First-principles data

the aqueous equilibrium [Ge(H2O)4]²⁺ + C4H4O6²⁻ ⇌ [Ge(C4H4O6)(H2O)] + 3 H2O (ligand, in any protonation state: L-tartrate) was studied in ωB97M-V/SMD//B3LYP-D4 with 12 explicit outer waters (remark: this method missed its lab check; the method's mean absolute error on like measurements is 2.5 log units), where its log10 of the binding constant at 25 °C equals 12.9 and its standard Gibbs energy of reaction at 25 °C equals -73.6 kJ/mol.
a bilayer of ZrSSe (S-Zr-Se from the bottom) on ZrSe2 midway between AbC AcB and AbC BaC stacking (sites lettered from the bottom, anions in capitals, strained to a common lattice) was studied in LDA (remark: not checked against measurements; rough, as the gap is nearly or fully closed), where its energy relative to AbC AcB stacking equals 10.48 meV per unit cell, its interlayer spacing between the facing atomic planes equals 2.976 Å and its electrostatic potential step (vacuum above minus below) equals -75.8 mV.
a wurtzite Al0.67Sc0.33N(0001) thin-film capacitor with its top and bottom Pt(111) electrodes shorted together (8 cation planes thick, ordered alloy with zigzag chains of the rarer cation, fcc Pt strained to fit the film, abrupt single-domain model, with W in place of the metal of the electrode's first plane at its top interface, polarized away from the top interface, at the interface that the polarization points away from) was studied in r2SCAN+rVV10 (remark: not checked against measurements), where its distance from the film's outermost cations to the electrode's first plane equals 2.46 Å, its buckling of the electrode's first plane equals 0.07 Å, its Bader charge of the nearer half of the electrode equals 4.25 e/nm², its mean Bader charge of the film's outermost N equals -2.00 e and its greatest height of the film's N beyond its outermost cations equals 0.86 Å.
gaseous Ga(PH3) (name: (phosphine)gallium) was studied in binary-encounter-Bethe (BEB) theory on G0W0 levels//ωB97X-D3(BJ) (remark: not checked against measurements), where its total electron-impact ionization cross section at 50 eV equals 9.94 Å², its total electron-impact ionization cross section at 70 eV equals 9.74 Å², its total electron-impact ionization cross section at 100 eV equals 8.94 Å², its total electron-impact ionization cross section at 200 eV equals 6.72 Å², its total electron-impact ionization cross section at 500 eV equals 3.95 Å² and its total electron-impact ionization cross section at 1000 eV equals 2.45 Å².
An isolated 0.78 nm thick (111) slab of OsAl (space group Pm-3m, no. 221) (thickness 9 atomic layers, two Al-terminated surfaces, T = 300 K, I ∥ [1-21]) was studied in r2SCAN (remark: not checked against measurements), where its ballistic conductance per width (Fermi level shifted by -0.2 eV) equals 8.19 G₀/nm, its ballistic conductance per width (Fermi level shifted by -0.1 eV) equals 6.54 G₀/nm, its ballistic conductance per width (Fermi level shifted by +0.1 eV) equals 7.74 G₀/nm and its ballistic conductance per width (Fermi level shifted by +0.2 eV) equals 7.36 G₀/nm.
A surface Ga atom (bonded to 3 N, and to As of the adsorbate; 0.1 Å below the adsorbate-free surface's top heavy atom) beside intact adsorbed AsH3 on bare GaN(10-10) (coverage 1.01 per nm²) was studied in r2SCAN on r2SCAN+rVV10 geometries, where its Bader charge of Ga (ground state) equals 1.49 e and its Bader charge of Ga (with the core hole, counting its charge) equals 1.75 e.
Within r2SCAN+rVV10, the reaction Si-Si + NH3 → Si-NH2 + H-Si of one molecule with one Si-Si bond in Si52N56H16 model of Si-rich a-SiN:H with 13% hydrogen content (at one 2.6 Å bond picked for a low transition state, with the attacked Si bonded to 2 N and 2 Si, and the leaving Si to 1 N and 3 Si at angles of 109°, 112° and 126° to the bond, at the transition state) (remark: the glass is a bond-switching model; a higher saddle may lie on the way) is found to have an imaginary wavenumber with the rest of the glass held still of 1141 cm-1, a distance from the attacked Si to the leaving Si of 3.22 Å, a distance from the attacked Si to the molecule's N of 1.83 Å, a distance from the molecule's N to the transferred H of 1.27 Å and a distance from the leaving Si to the transferred H of 1.76 Å.
Within HSE06, a F_{i}-Zr_{Si} pair in alpha-quartz silica (space group P3_221, no. 154) (charge 0, spin 1/2, about C1 symmetry, nucleus: Si with 4 O at 1.60 to 1.62 Å, 4.58 Å from the atom with the most spin) (remark: the isotropic part lacks core polarization) is found to have a principal ²⁹Si hyperfine value (smallest in size) of 0.28 MHz, a principal ²⁹Si hyperfine value (middle in size) of 1.07 MHz and a principal ²⁹Si hyperfine value (largest in size) of 1.08 MHz.
Within HSE06, a C adatom on the hollow site with a dangling bond and three Si back-bonds, near the SiO2 interface on polar 4H-SiC faces (model 3) (0.5 Å into the amorphous SiO2 from interface 1, the Si face, (0001), of 4H-SiC against SiO2, total charge 0, reaction: C• + H2 → C-H + H) (remark: one path at one site in one model; the reactants have a lower arrangement; this method missed its lab check) is found to have a forward barrier of 0.08 eV.
Within r2SCAN, a Sb_{Ge}-Al_{Ge} pair in argutite (germanium dioxide) (charge 0, atom: Sb with 6 O at 1.93 to 1.97 Å, part of the defect) is found to have a Bader charge of Sb (ground state) of 3.13 e.
Within binary-encounter-Bethe (BEB) theory on G0W0 levels//ωB97X-D3(BJ), gaseous COS (name: carbonyl sulfide) (remark: not checked against measurements) is found to have an electron-impact ionization rate coefficient (Maxwellian electrons, kT = 2 eV) of 1.1e-16 m³/s, an electron-impact ionization rate coefficient (Maxwellian electrons, kT = 3 eV) of 1e-15 m³/s, an electron-impact ionization rate coefficient (Maxwellian electrons, kT = 5 eV) of 7.2e-15 m³/s and an electron-impact ionization rate coefficient (Maxwellian electrons, kT = 10 eV) of 4e-14 m³/s.
Within HSE06, a Vac_{Te}-Vac_{Cd} pair in CdTe (cadmium telluride) (lowest-energy structure taken separately for each charge) (remark: not checked against measurements) is found to have a lowest principal value of the elastic dipole (positive if it expands the crystal) (charge +2, Fermi level at the valence band top) of 4.9 eV, a middle principal value of the elastic dipole (positive if it expands the crystal) (charge +2, Fermi level at the valence band top) of 6.7 eV and a highest principal value of the elastic dipole (positive if it expands the crystal) (charge +2, Fermi level at the valence band top) of 9.8 eV.
an O vacancy near the o-Hf0.5Zr0.5O2(100)/a-Al2O3 interface (5.9 Å into the orthorhombic Hf0.5Zr0.5O2 from interface 1, at a site bonded to 1 Hf + 2 Zr, Fermi level at the VBM of orthorhombic Hf0.5Zr0.5O2, against O2 molecules) was studied in HSE06 (remark: one site in one model; the defect moves or rebonds away from this site; not checked against measurements), where its formation energy (charge +2) equals -2.61 eV.
Within r2SCAN with semicore states, an O atom (bonded to 1 Ga and 3 Zn at 1.90 to 2.12 Å) in amorphous Ga-Zn oxide (Ga:Zn = 1:5) (defect-free, quenched sample 5) (remark: such values missed their lab check; a learned potential made the glass) is found to have a quadrupole coupling C_Q of ¹⁷O of 3.41 MHz.
Within r2SCAN+rVV10, one Mo atom adsorbed on the Au(111) slab with an applied equibiaxial tensile strain of 1.5% is found to have a distance to the nearest Au atom (at the easiest hop's saddle) of 2.66 Å, a height above the clean surface's outermost atom (at the easiest hop's saddle) of 1.96 Å, a Bader charge (at the easiest hop's saddle) of 0.70 e and a magnitude of its Hirshfeld spin moment (at the easiest hop's saddle) of 4.13 μB.
Within DD-PBE0, interstitial H in amorphous Sn-Zn-O with an Sn/Zn atomic ratio of 1/1 (avg. over sites) (remark: a learned potential made the glass; leaves out levels buried in the valence band, so may be too shallow) is found to have a filled Kohn-Sham level of H relative to the conduction band minimum (charge -1) of -2.64 eV.
the gas-phase reaction SiH3CH3 + H2 → SiH4 + CH4 was studied in PW6B95-D3(BJ)//ωB97X-D3(BJ), where its reaction enthalpy at 298 K equals -18.6 kJ/mol.
Within PBEsol, perovskite-type BaTiO3 in which yttrium replaces 6 of the barium atoms and aluminum replaces 6 of the titanium atoms in 8 formula units (one special quasirandom structure, stress-free, monoclinic Cc) (remark: not checked against measurements) is found to have a highest zone-center optical phonon (40-atom cell, no LO-TO splitting) of 783 cm-1.
Within rev-vdW-DF2, W 3-atom cluster on dimerized Si(100)-(2×1) carrying a single Cl on every dimer atom (most stable structure found, including reactions with the surface) (remark: the same calculation in r2SCAN+rVV10 missed its lab check; it reacts with the surface, and a lower structure may well be missing) is found to have an energy per atom relative to the bulk metal of 1.94 eV and a binding energy per atom against free atoms (positive if bound) of 6.79 eV.
The reaction Fe* + 2 Cl* + 2 CH4(g) → Fe vacancy + Fe(CH3)2(g) + 2 HCl(g) at a top Fe atom (originally bonded to 5 Cl) on (10-14)-oriented FeCl2 surface (simulation cell with a 1.50 nm² cross-section parallel to the surface) was studied in r2SCAN+rVV10 (remark: this method missed its lab check on which materials etch; includes a rearrangement of the surface; the vacancy's form may be peculiar to r2SCAN+rVV10), where its overall reaction energy per atom removed equals 6.68 eV.
an MFM capacitor of tetragonal (P4mm) PbZr0.5Ti0.5O3 (001) with its TiN(001) top and bottom electrodes shorted (16 cation planes thick, ending in (Zr,Ti)O2 below and PbO above, ordered alloy, rock-salt TiN strained to fit the film, abrupt single-domain model, polarized away from the top interface, planes counted from the interface that the polarization points away from) was studied in r2SCAN+rVV10 (remark: not checked against measurements; the electrode is strained by up to 5.5%), where its out-of-plane polar cation-anion offset in cation plane 7 equals 0.47 Å, its out-of-plane polar cation-anion offset in cation plane 8 equals 0.35 Å, its out-of-plane polar cation-anion offset in cation plane 9 equals 0.46 Å, its out-of-plane polar cation-anion offset in cation plane 10 equals 0.34 Å, its out-of-plane polar cation-anion offset in cation plane 11 equals 0.45 Å and its out-of-plane polar cation-anion offset in cation plane 12 equals 0.32 Å.
Within optB86b-vdW on r2SCAN geometries, Ni on B's site in TaB2 (space group P6/mmm) (remark: not checked against measurements) is found to have a solution energy (against bulk Ni and bulk B) of -0.51 eV.
A Rh_{Al} center in ordered In0.5Al0.5P (space group P-4m2, no. 115) was studied in DD-RSH-CAM (remark: less sure for a partly filled d or f shell; a charge may not be stable; a lower state may be missing), where its transition level above valence band (+2/+1) equals 0.05 eV and its transition level below conduction band (+2/+1) equals 2.32 eV.
the aqueous oxidation of the Cd-S bond of Cd(OH)(H2O)2-SH (a cluster model of CdS) by Br2 (3 further explicit waters, etchant at 1 mol/L, multistep oxidation) was studied in ωB97M-V/C-PCM//B3LYP-D4 (remark: this method missed its lab check; includes the metal's uptake of water; the metal may hold too few waters), where its Gibbs energy of the fourth transition state relative to the separated reactants (Cd-O forms and Cd-S breaks, 25 °C) equals -151.6 kJ/mol and its Gibbs energy of the product complex relative to the separated reactants (25 °C) equals -172.1 kJ/mol.
Within PBEsol, randomly placed Ta atoms on Al sites in Al (space group Fm-3m) (5.8 per 100 lattice sites) is found to have a typical distance from Ta to the nearest Ta of 3.49 Å, a typical distance from Ta to the nearest Al of 2.79 Å and a typical distance from Al to the nearest Al of 2.80 Å.
Within DD-PBE0, interstitial H in amorphous In-Sn-Zn oxide (In:Sn:Zn = 3:1:2) (145-atom sample no. 5, Fermi level at the conduction band minimum, against ½H2) (remark: a learned potential made the glass; not checked against measurements) is found to have a formation energy at the most stable site (charge +1) of -1.21 eV and a formation energy at the most stable site (charge -1, counting only the hydride at -1) of 0.88 eV.
An In atom (bonded to 5 O; 2.76 Å from the defect) at an O vacancy holding one H (charge +1; as H on metal; the missing O was bonded to 3 In and 1 Zn; nearest metals Zn at 2.0 Å, In at 2.3 Å, In at 2.4 Å, In at 2.8 Å and In at 2.8 Å) in a-In–Ga–Zn–O with cation ratio In:Ga:Zn = 5:1:6 was studied in HSE06 on r2SCAN geometries (remark: such values missed their lab check, which had only other elements; a learned potential made the glass; the sign means little, as η is near 1), where its quadrupole coupling C_Q of ¹¹⁵In equals -163 MHz.
Within r2SCAN on r2SCAN+rVV10 geometries, a Cl atom (in Cl3Si; bonded to Si; Cl-Si 2.03 Å; one of 4 alike) of the adsorbed product of the step Si2Cl6 → SiCl3* + SiCl3* (SiCl3 = trichlorosilyl) on pristine InP (110) facet (adsorbate coverage of 0.68 per nm²) (remark: the product may have lower forms) is found to have a Bader charge of Cl (ground state) of -0.72 e, a Bader charge of Cl (with the core hole, counting its charge) of 0.02 e, an adsorbate's gain of Bader electrons with the core hole (which overstates the charge transfer) of 0.45 and a range of the initial-state Cl 2p3/2 shifts over the like atoms (highest less lowest) of 0.57 eV.
Within r2SCAN-D4//ωB97X-D3(BJ), the gas-phase reaction MoO2I2 + HN(CH3)2 → MoO2(N(CH3)2)I + HI (remark: the same calculation in ωB97M-V missed its lab check on transition metals' reaction enthalpies) is found to have a reaction enthalpy at 298 K of 8.2 kJ/mol.
the reaction PtO(Cp)* → Pt(Cp)* + O* on Pt(111) was studied in optB88-vdW//rev-vdW-DF2 (remark: the same calculation in rev-vdW-DF2 missed its lab check; an adsorbate's ring lies on the surface, and has nearly left its metal), where its activation barrier from the adsorbed reactant equals 0.30 eV.
A Ga atom (bonded to 5 O; 3.04 Å from the defect) at an O vacancy holding two H (charge 0; as two H on metals; the missing O was bonded to 3 In; nearest metals In at 1.9 Å, In at 2.1 Å, In at 2.3 Å, In at 3.1 Å and Ga at 3.4 Å) in amorphous In-Ga-Zn oxide (In:Ga:Zn = 2:1:1) was studied in r2SCAN (remark: not checked against measurements; a learned potential made the glass; with the core hole its sign may differ), where its initial-state Ga 1s binding-energy shift (relative to its element's mean in the defect-free film) equals 0.19 eV and its initial-state Ga 1s binding-energy shift (relative to the same atom without the defect) equals 0.00 eV.
Within ωB97M-V//r2SCAN+rVV10, XeF2 on hydroxylated bixbyite In2O3(111) with 3.4 bridging OH per nm² (adsorbed as the whole molecule, 0.56 per square nanometre) (remark: not checked against measurements; at best metastable, as a reacted form is lower in r2SCAN+rVV10) is found to have an adsorption energy (negative if bound) of -0.73 eV.